Simulation summary

compound	case	method	remark	initial-state contribution to the Ga 1s binding energy shift from the average over Ga atoms in the defect-free film [eV]	initial-state gallium 1s core-electron binding energy minus that of the same atom without the defect [eV]
amorphous InGaZnO4 generated with a cooling rate of 3 K/ps	Ga atom (bonded to 4 O; to 5 O without the defect; 2.39 Å from the defect) at an O vacancy (charge 0; the missing O was bonded to 3 Ga; nearest metals Ga at 1.7 Å, Ga at 1.9 Å, Ga at 2.4 Å, Ga at 2.8 Å and Zn at 3.3 Å)	r2SCAN meta-GGA	not checked against measurements; a learned potential made the glass; with the core hole its sign may differ	0.43	0.35